Crystal & Case & Theory & Remark & Result \\
\hline
zero-bias junction of FE Hf0.5Zr0.5O2(001) (Pca2_1) with V-terminated VN(111) on both sides & thickness: 8 cation planes, alloy: ordered, electrodes: VN (B1) strained to the film, model: abrupt single-domain, P reference: cubic fluorite & LDA on r2SCAN+rVV10 geometries & the same calculation in r2SCAN+rVV10 missed its lab check; includes any change in the interface's bonding & electron barrier with polarization pointing away from the electrode minus that with it pointing toward the electrode -0.48 eV \\
(111)-oriented polar orthorhombic HfO2 (space group Pca2_1) between short-circuited (0001)-oriented cobalt electrodes & film thickness: 6 cation planes, electrodes: hcp Co strained to the film, interfaces: abrupt, single domain, P reference: cubic fluorite & r2SCAN+rVV10 & this method missed its lab check; an electrode reconstructed; includes any change in the interface's bonding & electron barrier with polarization pointing away from the electrode minus that with it pointing toward the electrode -0.13 eV; λ_eff -0.017 Å \\
shorted capacitor of wurtzite Al0.67Sc0.33N (0001) on Pt(111) and under Nb-ended NbN(111) & 8 cation planes thick, ordered alloy with zigzag chains of the rarer cation, fcc Pt and rock-salt NbN strained to fit the film, abrupt single-domain model, at the bottom electrode & spin-polarized r2SCAN+rVV10 on geometries relaxed without spin & the same calculation in r2SCAN+rVV10 missed its lab check; the top electrode is strained by up to 5.0%; a band edge is near the Fermi level in r2SCAN+rVV10, so carriers may spill into the film; includes any change in the interface's bonding & electron barrier with polarization pointing away from the electrode minus that with it pointing toward the electrode -0.64 eV \\
short-circuited Pt(111)/Hf0.5Zr0.5O2(111)/Pt(111) capacitor with the film in the ferroelectric Pca2_1 phase & 6 cation planes thick, ordered alloy, fcc Pt strained to fit the film, abrupt single-domain model, polarization counted from cubic fluorite, with 1/2 O added for each outermost cation at its top interface, at the bottom electrode & RPBE on r2SCAN+rVV10 geometries & the same calculation in r2SCAN+rVV10 missed its lab check; an electrode reconstructed; includes any change in the interface's bonding & electron barrier with polarization pointing away from the electrode minus that with it pointing toward the electrode 0.20 eV \\
a shorted capacitor of polar (Pca21) HfO2 (001) between Ni-ended NiSi2(001) electrodes & 8 cation planes thick, fluorite-type NiSi2 strained to fit the film, abrupt single-domain model, polarization counted from cubic fluorite & LDA on r2SCAN+rVV10 geometries & the same calculation in r2SCAN+rVV10 missed its lab check; the electrode is strained by up to 6.7%; includes any change in the interface's bonding & electron barrier with polarization pointing away from the electrode minus that with it pointing toward the electrode -0.50 eV \\
short-circuited Pt(111)/wurtzite Al0.67Sc0.33N(0001)/Pt(111) capacitor & 8 cation planes thick, ordered alloy with zigzag chains of the rarer cation, fcc Pt strained to fit the film, abrupt single-domain model, with Hf in place of all the outermost cations at its top interface, at the bottom electrode & LDA on r2SCAN+rVV10 geometries & the same calculation in r2SCAN+rVV10 missed its lab check; includes any change in the interface's bonding & electron barrier with polarization pointing away from the electrode minus that with it pointing toward the electrode -0.30 eV \\
zero-bias junction of FE Hf0.5Zr0.5O2(001) (Pca2_1) with O-terminated RuO2(100) on both sides & 8 cation planes thick, ordered alloy, rutile RuO2 strained to fit the film, abrupt single-domain model, polarization counted from cubic fluorite, with 1/2 O removed and 1/2 N added for each outermost cation at its top interface, at the bottom electrode & spin-polarized r2SCAN+rVV10 on geometries relaxed without spin & the same calculation in r2SCAN+rVV10 missed its lab check; an electrode reconstructed; sensitive to spin; includes any change in the interface's bonding & electron barrier with polarization pointing away from the electrode minus that with it pointing toward the electrode 1.97 eV \\
wurtzite-phase AlN (0001) layer between two grounded Ru (0001) contacts & 8 cation planes thick, hcp Ru strained to fit the film, abrupt single-domain model, with 2/3 N added for each outermost cation at its top interface, at the top electrode & TASK on r2SCAN+rVV10 geometries & the same calculation in r2SCAN+rVV10 missed its lab check; includes any change in the interface's bonding & electron barrier with polarization pointing away from the electrode minus that with it pointing toward the electrode -1.27 eV \\
(001)-oriented polar orthorhombic HfO2 (space group Pca2_1) between short-circuited (111)-oriented silver electrodes & single-domain slab with 8 cation planes, fcc silver strained to fit it, atomically abrupt interfaces, polarization measured from the cubic fluorite structure & PBEsol on r2SCAN+rVV10 geometries & the same calculation in r2SCAN+rVV10 missed its lab check; includes any change in the interface's bonding & electron barrier with polarization pointing away from the electrode minus that with it pointing toward the electrode 0.06 eV \\
shorted capacitor of polar (Pca21) Hf0.5Zr0.5O2 (001) on Ti-ended TiN(111) and under Au(111) & 8 cation planes thick, ordered alloy, rock-salt TiN and fcc Au strained to fit the film, abrupt single-domain model, polarization counted from cubic fluorite, at the bottom electrode & LDA on r2SCAN+rVV10 geometries & the same calculation in r2SCAN+rVV10 missed its lab check; an electrode reconstructed; includes any change in the interface's bonding & electron barrier with polarization pointing away from the electrode minus that with it pointing toward the electrode 0.78 eV \\
zero-bias junction of w-ZnO(0001) with C-terminated TiC(111) on both sides & 8 cation layers thick, rock-salt TiC strained to match the film, abrupt interfaces, single domain & PBEsol with a finer k-mesh on r2SCAN+rVV10 geometries & the same calculation in r2SCAN+rVV10 missed its lab check; the electrode is strained by up to 5.7%; an electrode reconstructed; sensitive to the k-mesh; a band edge is near the Fermi level in r2SCAN+rVV10, so carriers may spill into the film; includes any change in the interface's bonding & electron barrier with polarization pointing away from the electrode minus that with it pointing toward the electrode -1.04 eV \\
short-circuited CoAl/PbZr0.5Ti0.5O3/CoAl (001) heterostructure with Co-terminated CoAl and with PbZr0.5Ti0.5O3 in the tetragonal P4mm phase & 17 cation planes thick, ending in (Zr,Ti)O2, ordered alloy, CsCl-type CoAl strained to fit the film, abrupt single-domain model & PBEsol with a finer k-mesh on r2SCAN+rVV10 geometries & the same calculation in r2SCAN+rVV10 missed its lab check; sensitive to spin; a band edge is near the Fermi level in r2SCAN+rVV10, so carriers may spill into the film; includes any change in the interface's bonding & electron barrier with polarization pointing away from the electrode minus that with it pointing toward the electrode 1.16 eV \\
short-circuited Rh(111)/Hf0.5Zr0.5O2(111)/Rh(111) capacitor with the film in the ferroelectric Pca2_1 phase & 6 cation planes thick, ordered alloy, fcc Rh strained to fit the film, abrupt single-domain model, polarization counted from cubic fluorite, with 1/2 O removed for each outermost cation at its top interface, at the top electrode & LDA on r2SCAN+rVV10 geometries & the same calculation in r2SCAN+rVV10 missed its lab check; includes any change in the interface's bonding & electron barrier with polarization pointing away from the electrode minus that with it pointing toward the electrode -0.08 eV \\
a shorted capacitor of wurtzite Zn0.67Mg0.33O (0001) between Ru(0001) electrodes & 8 cation planes thick, ordered alloy with zigzag chains of the rarer cation, hcp Ru strained to fit the film, abrupt single-domain model & PBEsol with a finer k-mesh on r2SCAN+rVV10 geometries & the same calculation in r2SCAN+rVV10 missed its lab check; a band edge is near the Fermi level in r2SCAN+rVV10, so carriers may spill into the film; includes any change in the interface's bonding & electron barrier with polarization pointing away from the electrode minus that with it pointing toward the electrode -0.91 eV \\
zero-bias junction of FE Hf0.5Zr0.5O2(001) (Pca2_1) with O-terminated IrO2(100) on both sides & 8 cation planes thick, ordered alloy, rutile IrO2 strained to fit the film, abrupt single-domain model, polarization counted from cubic fluorite, with 1/2 O removed and 1/2 F added for each outermost cation at its top interface, at the top electrode & PBEsol on r2SCAN+rVV10 geometries & the same calculation in r2SCAN+rVV10 missed its lab check; an electrode reconstructed; includes any change in the interface's bonding & electron barrier with polarization pointing away from the electrode minus that with it pointing toward the electrode 0.81 eV \\
a shorted capacitor of wurtzite Al0.67Sc0.33N (0001) between Mo(110) electrodes & 8 cation planes thick, ordered alloy with zigzag chains of the rarer cation, bcc Mo strained to fit the film, single domain, with 1/3 F added for each outermost cation at its top interface, at the bottom electrode & LDA on r2SCAN+rVV10 geometries & the same calculation in r2SCAN+rVV10 missed its lab check; an interface reacted; includes any change in the interface's bonding & electron barrier with polarization pointing away from the electrode minus that with it pointing toward the electrode -0.33 eV \\
(001)-oriented polar orthorhombic HfO2 (space group Pca2_1) between short-circuited (110)-oriented niobium electrodes & abrupt single-domain model, 8 cation planes across the film, bcc Nb lattice-matched to the film by strain, cubic fluorite as the polarization reference & PBEsol with a finer k-mesh on r2SCAN+rVV10 geometries & the same calculation in r2SCAN+rVV10 missed its lab check; includes any change in the interface's bonding & electron barrier with polarization pointing away from the electrode minus that with it pointing toward the electrode -0.44 eV \\